Simulation summary

1. C49-TiSi2(021), Si-terminated, with one top-plane Si replaced by Zn, axes a < c < b: BEEF-vdW on rescaled rev-vdW-DF2 geometries (remark: the same calculation in rev-vdW-DF2 missed its lab check on pure metals; the real surface would probably be partly covered by its own adatoms; metastable, as the impurity lies lower away from the site) formation energy of substitutional Zn on the Si site (referenced to the elemental solids) 0.19 eV, segregation energy E_seg with respect to the same type of site at a depth of 5.4 Å (negative if this site is favoured) -0.45 eV
2. amorphous Al2O3 on amorphous In3GaZn2O8, O vacancy with added 2 H (charge +4; 6.8 Å into the amorphous In3GaZn2O8 from the interface; nearest its centre are O at 1.4 Å, In at 2.0 Å and In at 2.0 Å) in a stack: PBEsol on HSE06 geometries (remark: atoms' shifts narrowly missed their lab check; one small model of the interface; includes a wider rearrangement of the stack; an unsure alignment; the passivant doesn't stay bonded at the defect; the defect has rebonded away from its first site) defect-induced initial-state O 1s core-level shift for one atom 1.4 Å from the defect center 1.70 eV, defect-induced chemical shift of the indium 3d binding energy (initial state, one atom, lower-valued of 2 environments at 2.0 Å from the defect centre) 0.89 eV, initial-state In 3d core-level shift (CLS) in binding energy due to the defect for a single atom at 2.0 Å from its centre (higher in value of 2 inequivalent sites there) 0.99 eV, defect-induced initial-state O 1s core-level shift for one atom 2.1 Å from the defect center 1.04 eV, defect-induced initial-state O 1s core-level shift for one atom 2.4 Å from the defect center 1.91 eV, defect-induced initial-state In 3d core-level shift for one atom 2.5 Å from the defect center 1.19 eV
3. surface formed by adsorbing HBr on bare GaAs(110) at an areal density of 4.4 nm⁻², removal of one surface atom as GaBr(g), 1.35 nm² cell: RPBE//r2SCAN+rVV10 (remark: not checked against measurements; an upper bound) energy of removal at the most favourable site found, using surface ligands where any are needed 1.89 eV
4. α-quartz silica [P3_221], As-on-Si substitution paired with a Ga-on-Si substitution, charge -1, spin 1/2, about C1 symmetry, nucleus: O with 1 Si at 1.62 Å and 1 As at 1.84 Å, 1.84 Å from the atom with the most spin: hybrid DFT (HSE06) (remark: this charge is never the stable one) smallest-magnitude principal value of the ¹⁷O hyperfine tensor -78.8 MHz, ¹⁷O HFC principal value Aii (second largest in magnitude) -79.1 MHz, oxygen-17 hyperfine interaction tensor eigenvalue farthest from zero -200 MHz, core contribution to the ¹⁷O Fermi contact term 32.5 MHz
5. amorphous In-Zn mixed oxide with a molar In-to-Zn ratio of 1:2, In atom (bonded to 6 O; to 5 O without the defect; 2.52 Å from the defect) at interstitial H (charge -1; as a hydroxyl; nearest metals Zn at 2.2 Å, In at 2.5 Å, Zn at 2.5 Å, Zn at 2.6 Å and Zn at 2.7 Å): LAK on r2SCAN geometries (remark: such values missed their lab check, which had only other elements; a learned potential made the glass; it may ionize in a larger cell; metals trap two of the electrons, and in HSE06 such forms are almost never as stable as charge +1; includes a lasting rearrangement of the glass) nuclear quadrupole interaction constant C_Q(¹¹⁵In) -150 MHz
6. bare Cu(111), C atom (bonded to O and Co; one of 2 alike) of intact adsorbed dicobalt hexacarbonyl tert-butylacetylene, coverage 0.67 per nm²: r2SCAN ΔSCF on r2SCAN+rVV10 geometries (remark: its lab check passed, but had no case like this; partly dissociated, with a bond stretched by over 18%) C 1s binding energy (referenced to the Fermi level, calibrated to one measured line) 286.14 eV
7. beta-Ga2O3 [C2/m], Cd on Ga's site, charge +1, spin 1, on the Ga site with 6 O at a mean 2.00 Å, about Cs symmetry, nucleus: O with 2 Ga at 1.88 to 2.01 Å and 1 Cd at 2.17 Å, with the most spin, mean of 2 alike: DD-PBE0 on HSE06 geometries isotropic hyperfine interaction with the oxygen-17 nucleus -16.4 MHz, anisotropic part b of the ¹⁷O hyperfine interaction (A∥ = a_iso + 2b) -41.5 MHz, e²qQ/h for ¹⁷O -9.51 MHz, Voronoi spin population of the atom 0.519 electrons
8. Pd adatom at a close-packed Ta(110) step: transition-state theory on RPBE with PBEsol's prefactor (remark: the same calculation in r2SCAN+rVV10 missed its lab check on barriers; the prefactor is assumed, and may be tenfold off) per-path rate constant for interlayer exchange down the step at 25 °C 4.2e-08 s⁻¹, per-path rate constant for interlayer exchange down the step at 100 °C 0.00036 s⁻¹, per-path rate constant for interlayer exchange down the step at 250 °C 11 s⁻¹, per-path rate constant for interlayer exchange down the step at 400 °C 3300 s⁻¹
9. wurtzite ZnO [P63mc], V on Zn's site, charge +3: HSE06 (partly with r2SCAN force constants) + T-matrix (remark: not checked against measurements; the defect's scattering is probably a little low; a charged defect's resonance can depend on the cell's size) ν_res, lowest resonant scattering frequency of phonons, sharp or broad, from phase shifts 2.4 THz
10. amorphous Ga-Zn mixed oxide with a molar Ga-to-Zn ratio of 1:1, O atom (bonded to 1 Ga and 3 Zn; 3.30 Å from the defect) at an O vacancy (charge +2; the missing O was bonded to 2 Ga and 1 Zn; nearest metals Ga at 1.9 Å, Zn at 2.0 Å, Ga at 2.7 Å, Ga at 3.3 Å and Zn at 3.4 Å): DFT (r2SCAN) (remark: not checked against measurements; a learned potential made the glass; without the cell's charged background, about 0.2 eV higher per unit of positive charge; with the core hole its sign may differ) initial-state ΔBE(O 1s) vs. the O mean in the defect-free film 0.19 eV, O 1s binding energy shift without final-state effects, relative to the same atom in the absence of the defect 0.08 eV
11. individual Y atom on an uncovered InP(110) substrate: DFT-PBEsol (remark: the same calculation in r2SCAN+rVV10 missed its lab check on metal adatoms; the adatom is metastable, as it's lower once it enters or rearranges the surface; it lies within the top layers, so is no ordinary adatom) energy of adsorption from the free atom (negative for stable adsorption) -4.942 eV
12. the reaction AlH3Cl* → AlH2Cl* + H* on Mo(110): harmonic transition-state theory on rev-vdW-DF2 (remark: this method missed its lab check on barriers; a bond is so stretched that an adsorbate may be little more than its pieces; the path may not begin at the reactant's pose; no saddle was found on the path) 200 °C forward rate constant, log10(k/s⁻¹) 11.9, 300 °C forward rate constant, log10(k/s⁻¹) 12.1, 400 °C forward rate constant, log10(k/s⁻¹) 12.2
13. interstitial O in amorphous Ga-Zn-O with an Ga/Zn atomic ratio of 1/5, at a site where it rests at charge 0 as a peroxide ion, with O bonded to Zn at 2.02 Å, Zn at 2.03 Å, Zn at 2.10 Å, and O bonded to Zn at 1.96 Å, Zn at 2.16 Å, Fermi level at the conduction band minimum, against ½O2: HISS (remark: a learned potential made the glass; not checked against measurements, and a related check on crystals missed; a single hole may be bound too weakly; one site in one model; includes a lasting rearrangement of the glass) formation energy of the defect in the -1 charge state -0.01 eV
14. an O vacancy with added S near the interface of amorphous Al2O3 on amorphous InGaZnO4, 5.1 Å into the amorphous Al2O3 from interface 1: TASK (remark: one site in one model; one charge is only metastable; the glass itself may hold the carrier; the passivant doesn't stay bonded at the defect; the defect moves or rebonds away from this site; includes a wider rearrangement of the stack; the same calculation in HSE06 missed its lab check) (+5/+4) charge transition level above the VBM of amorphous InGaZnO4 -0.59 eV
15. amorphous InGaZnO_x (In/Ga/Zn molar ratio 1/3/2), Ga atom (bonded to 4 O; 3.35 Å from the defect) at interstitial H (charge -1; as H on metal; nearest metals Ga at 1.6 Å, Zn at 2.3 Å, Zn at 2.4 Å, Ga at 2.7 Å and Zn at 3.1 Å): LAK on r2SCAN geometries (remark: such values missed their lab check; a learned potential made the glass; usually not the lowest form at this charge) quadrupole interaction constant C_Q of the ⁷¹Ga nucleus -8.5 MHz
16. planar-constrained hexagonal h-Al0.75Sc0.25N with 8.33% of the cations replaced by Zn and 8.33% by Hf, stress-free, one quasi-random Al28Sc12Hf4Zn4N48 cell: DFT (LDA) (remark: the same calculation in HSE06 missed its lab check) computed band gap (counting any defect levels) 1.17 eV
17. Al at the coincidence-site interface formed by joining Cu(111) to W(110), substituting for Cu 3.1 Å from the interface plane, one solute atom per 1.11 nm², matched at 10:8 surface cells, rotated by 5.3°, W strained by -0.3% and -2.3%: DFT (r2SCAN) (remark: not checked against measurements; an idealized interface, with no sites tried inside the W) E_seg relative to a substitutional site in bulk Cu (negative if bound) -0.08 eV
18. the product complex of the gas-phase reaction Hf(CH3)2Cp2 + Si(OH)3(Si(OH)3) → Hf(Si(OH)3)(CH3)Cp2 + Si(OH)3(CH3), singlet; second reactant: a molecular model of an oxygen vacancy, which is an Si-Si bond; surface modeled: silica: ωB97X-D3(BJ) entropy difference ΔS vs. free reactants (298 K, 1 bar) -198.7 J/(mol K), Hirshfeld charge of the first reactant fragment 0.19 e
19. Si0.5Ge0.5(100)-2×1 with one H saturating the dangling bond of each dimer atom, etch step (*Ge)2(*SiH)Ge• + F2(g) → (*Ge)2(*SiH)GeF + F(g) (the dangling bond taking F from F2), 1.22 nm² cell: HSE06-D3(BJ)//r2SCAN+rVV10 (remark: not checked against measurements; one random arrangement of the alloy; other bonds change too) reaction energy ΔEr (free reactants → free products) -3.24 eV, adsorbed product complex energy with respect to the isolated reactants -6.61 eV, energy required to desorb the volatile reaction product 3.37 eV
20. HZO [Pc], La-on-Hf substitution paired with an Y-on-Zr substitution, an ordered alloy, in its lowest form at each charge: DD-r2SCAN (remark: the pair may not be bound; not checked against measurements) (0/-2) CTL above the VBM 1.36 eV, d(ET − EV)/dp, 0/-2 level 5 meV/GPa, pressure coefficient of the depth of the (0/-2) charge transition level below the conduction band edge 9 meV/GPa
21. aqueous conversion of [Zr(C7H5O3)(OH)3(H2O)2] (octahedral, singlet, ligand bound by 1 carboxyl O, protonated at phenolic O) to [Zr(C7H5O3)(OH)3(H2O)3] (capped octahedral, singlet, ligand bound by 1 carboxyl O, protonated at phenolic O), balanced by liquid water; ligand, in any protonation state: salicylate: ωB97M-V/SMD//B3LYP-D4 with 12 explicit outer waters and a learned potential's vibrations (remark: not checked against measurements; unsure by about 10 kJ/mol) standard Gibbs energy change (ΔG°, 25 °C) 36.0 kJ mol⁻¹
22. amorphous In-Ga-Zn oxide (In:Ga:Zn = 3:1:1), Ga atom (bonded to 4 O and 1 H; to 6 O without the defect; 2.14 Å from the defect) at an O vacancy holding two H (charge 0; as two H on metals; the missing O was bonded to 1 In and 2 Ga; nearest metals Ga at 2.0 Å, Ga at 2.2 Å, In at 2.7 Å, In at 3.4 Å and In at 3.6 Å): HSE06 on r2SCAN geometries (remark: such values missed their lab check; a learned potential made the glass) quadrupole interaction constant C_Q of the ⁷¹Ga nucleus 31.7 MHz
23. bare (10-10) face of AlN, O atom (in C6O5W; bonded to C, and to Al of the surface; O-C 1.21 Å, O-surface Al 1.94 Å) of reacted W(CO)6 (split into C6O5W (on Al and N) and O (on Al)), coverage 1.08 per nm²: r2SCAN+rVV10 (remark: other products may be lower) height h above the top non-H atom of the adsorbate-free slab 1.8 Å
24. amorphous In-Ga-Zn oxide (In:Ga:Zn = 2:3:1), O atom (neighbours Ga at 1.82 Å (which has 4 O), Ga at 1.84 Å (4 O), In at 2.25 Å (6 O)), defect-free, quenched sample 3, 1 eV broadening, energy scale calibrated to ZnO's measured peak: r2SCAN with half a core hole (remark: not checked against measurements; a learned potential made the glass) O K-edge σ_abs at peak 1 of 3 1.09 Mb, X-ray absorption cross-section σ at the 2nd of 3 O K-edge peaks 1.08 Mb, O K-edge XANES intensity at the top of peak 3 of 3 (as a cross section) 1.07 Mb